Task: estimate the r²SCAN result for AlCu2La in R-3m (remark: without LO-TO splitting).
Answer: highest zone-center phonon frequency 320 cm-1

Q: What does GGA-PBEsol give for SrLaAg2As2 in P-3m1?
A: The resistivity times mean free path, ρλ (in the basal plane) is 22.73 10⁻¹⁶ Ω m², the resistivity times mean free path, ρλ (along c) is 71.59 10⁻¹⁶ Ω m², the Poisson's ratio (Hill average) is 0.274, the longitudinal speed of sound in a polycrystal is 4.048 km/s, the transverse speed of sound in a polycrystal is 2.259 km/s and the elastic Debye temperature is 261.0 K.

Task: estimate the r²SCAN+SOC result for PtPd2V in P4/mmm (-2.4% biaxial strain in the (100) plane, other dimensions held).
Answer: calculated band gap 0.0 eV

Task: estimate the WC result for Sc2SiTe in R-3m.
Answer: density of states within about 0.2 eV of the Fermi level 0.209 states/eV per atom and mean Fermi velocity 5.576 10⁵ m/s

Q: What does HSE give for SrLiP in P-6m2 (+2.4% biaxial strain in the (11-20) plane, other dimensions held)?
A: The mean distance to the nearest neighbour is 2.752 Å, the shortest distance from Sr to its first shell of neighbours is 3.287 Å and the longest distance from Sr to its first shell of neighbours is 3.352 Å.

Q: What does r²SCAN+SOC give for Ga4NAs2P in R3m?
A: The formation energy is -0.3 eV/atom.

Task: estimate the r²SCAN+SOC result for RuNbVTa in Imma.
Answer: volume 16 Å³/atom

Q: What does r²SCAN give for CuNb in P4/mmm (on the lattice of NbPt)?
A: The density of states within about 0.2 eV of the Fermi level is 0.914 states/eV per atom, the mean Fermi velocity is 4.989 10⁵ m/s, the Drude plasma energy (mean over directions) is 7.025 eV, the Drude plasma energy (in the basal plane) is 7.787 eV, the Drude plasma energy (along c) is 5.175 eV and the resistivity times mean free path, ρλ (mean over directions) is 6.235 10⁻¹⁶ Ω m².

Task: estimate the PET-OMat-S (machine-learned potential) result for NbTiHf2Ge2 in P-4m2.
Answer: bulk modulus 141 GPa

Task: estimate the GGA-PBEsol result for AlHf2C in R-3m.
Answer: density of states within about 0.2 eV of the Fermi level 0.289 states/eV per atom, mean Fermi velocity 5.455 10⁵ m/s, shear modulus (Hill average) 95.26 GPa, Young's modulus (Hill average) 232.6 GPa, elastic constant C11 300.9 GPa and elastic constant C12 59.03 GPa

Task: estimate the TASK result for Ga4InAlPAs5 in Pmm2.
Answer: mean electron effective mass 0.10 m_e

Q: What does r²SCAN give for GaRbPH in P63mc (on the lattice of RbAlPH) (remark: without LO-TO splitting)?
A: The highest zone-center phonon frequency is 1695 cm-1.

Q: What does B3PW91 give for InAl3Sb4 in P-43m (remark: doubtful: it includes the strain energy of another functional's geometry)?
A: The energy of mixing from InSb and AlSb in the F-43m structure is 5.910 meV/atom.

Task: estimate the r²SCAN result for MgCd4S2Se3 in Imm2 (+1.5% biaxial strain in the (001) plane).
Answer: calculated band gap 1.5 eV

Q: What does PBEsol+D3 give for CsRbSr2P2 in P4mm?
A: The formation energy is -0.9 eV/atom.

Task: estimate the mTASK result for HfAgCuMgTe4 in I-4.
Answer: mean electron effective mass 0.48 m_e

Q: What does r²SCAN give for Ta3Ru4Cu in Pmmm (+4.5% uniaxial strain along [001], other dimensions held) (remark: without LO-TO splitting)?
A: The highest zone-center phonon frequency is 215 cm-1.

Q: What does TPSS give for NbNiCd in F-43m?
A: The density of states within about 0.2 eV of the Fermi level is 1.616 states/eV per atom and the mean Fermi velocity is 2.024 10⁵ m/s.

Task: estimate the r²SCAN result for SiN2 in Pa-3 (+0.5% uniaxial strain along [110]).
Answer: volume 7 Å³/atom

Task: estimate the r²SCAN+D3(BJ) result for RhBiCl6 in C2.
Answer: density 4.086 g/cm³, mean distance to the nearest neighbour 2.401 Å, lattice constant a 6.510 Å, lattice constant b 11.31 Å, lattice constant c 6.186 Å and β of the conventional cell 110.6 °

Task: estimate the GGA-PBEsol result for Sr3As2 in P-3m1.
Answer: formation energy -1.1 eV/atom
When Sr3As2 (phase not stated) is measured, the formation enthalpy is -147.3 kcal/mol, or -1.278 eV/atom (298 K).

Q: What does MS-B86bl give for VRu2Si in Fm-3m (remark: not the ground state)?
A: The volume is 13 Å³/atom.

Task: estimate the HSE03 result for InCuIrZr in F-43m.
Answer: lowest optical phonon at the zone centre (negative if imaginary) 85.42 cm⁻¹

Q: What does r²SCAN give for CaPdH6 in R-3m?
A: The lowest optical phonon at the zone centre (negative if imaginary) is 101.3 cm⁻¹.